Simulation summary

Al2PTaO8 (space group Cmmm)
functional: PBEsol
aggregate shear-wave velocity V_S: 4.952 km/s
Debye temperature from elastic constants: 781.8 K

SnCsH (space group Ama2)
functional: HSE06
aggregate shear-wave velocity V_S: 1.237 km/s
Debye temperature from elastic constants: 125.9 K

Al₃InP₃Sb (space group P3m1)
functional: PBEsol
aggregate shear-wave velocity V_S: 3.124 km/s
Debye temperature from elastic constants: 361.2 K

Al₅P₂AsN₂ (space group I4̄m2)
functional: HISS
aggregate shear-wave velocity V_S: 4.758 km/s
Debye temperature from elastic constants: 627.5 K

Cd₃SbCl₃ (space group Pm)
functional: PBEsol
aggregate shear-wave velocity V_S: 1.171 km/s
Debye temperature from elastic constants: 120.8 K

NiP₂ (space group Pnnm)
functional: PBEsol
aggregate shear-wave velocity V_S: 4.170 km/s
Debye temperature from elastic constants: 581.2 K

GeSi5 (space group Cmc21)
functional: PBEsol
aggregate shear-wave velocity V_S: 4.120 km/s
Debye temperature from elastic constants: 486.5 K

CdSbO₂I (space group P2₁/m)
functional: AM05
aggregate shear-wave velocity V_S: 1.524 km/s
Debye temperature from elastic constants: 187.0 K

Ga₄InP₅ (space group I4̄)
functional: PBEsol
aggregate shear-wave velocity V_S: 3.324 km/s
Debye temperature from elastic constants: 397.9 K

SnZn₂Ag₄GeS₈ (space group P1)
functional: PET-OMat-S (machine-learned potential)
aggregate shear-wave velocity V_S: 2.009 km/s
Debye temperature from elastic constants: 236.8 K

TlNaSe₂S (space group Cm)
functional: PBEsol
aggregate shear-wave velocity V_S: 1.317 km/s
Debye temperature from elastic constants: 147.4 K

ScPOTeSe2 (space group P1)
functional: PBEsol
aggregate shear-wave velocity V_S: 1.499 km/s
Debye temperature from elastic constants: 170.8 K

GaRh₅CoMo (space group Pmmm)
functional: SevenNet-l3i5 (machine-learned potential)
aggregate shear-wave velocity V_S: 2.682 km/s
Debye temperature from elastic constants: 373.1 K

ZrHfO₄ (space group I4₁/a)
functional: PBEsol
aggregate shear-wave velocity V_S: 3.004 km/s
Debye temperature from elastic constants: 451.6 K

Sn₂SrCs₂SeS₃ (space group Cm)
functional: PBEsol
aggregate shear-wave velocity V_S: 1.404 km/s
Debye temperature from elastic constants: 148.0 K

AgMgCsSe₂ (space group Cmme)
functional: optPBE-vdW
aggregate shear-wave velocity V_S: 1.435 km/s
Debye temperature from elastic constants: 151.7 K

CdZn₃Mg₂Se₄Te₂ (space group P1)
functional: PBEsol
aggregate shear-wave velocity V_S: 1.981 km/s
Debye temperature from elastic constants: 222.2 K

SnAg₂BeTe₃Se (space group P1)
functional: MACE-MPA-0 (machine-learned potential)
aggregate shear-wave velocity V_S: 1.585 km/s
Debye temperature from elastic constants: 171.9 K

TlInTeS4 (space group I-4)
functional: PBEsol
aggregate shear-wave velocity V_S: 1.528 km/s
Debye temperature from elastic constants: 170.1 K

Pd₂Co₂SrBa₃N₂ (space group Fmmm)
functional: PBEsol
aggregate shear-wave velocity V_S: 2.180 km/s
Debye temperature from elastic constants: 261.3 K

Ni4Al3Ge (space group Im-3m)
functional: PET-OMat-S (machine-learned potential)
aggregate shear-wave velocity V_S: 2.947 km/s
Debye temperature from elastic constants: 428.8 K

Fe₂Pb₂OS₂F₂ (space group I4/mmm)
functional: PBEsol
aggregate shear-wave velocity V_S: 2.190 km/s
Debye temperature from elastic constants: 290.4 K

NaBaAgSnTe3S (space group P1)
functional: PBEsol
aggregate shear-wave velocity V_S: 1.451 km/s
Debye temperature from elastic constants: 153.3 K

GaAlIr₄Sr₄Si₂ (space group I4mm)
functional: PET-MAD-S 1.6 (machine-learned potential)
aggregate shear-wave velocity V_S: 2.425 km/s
Debye temperature from elastic constants: 277.4 K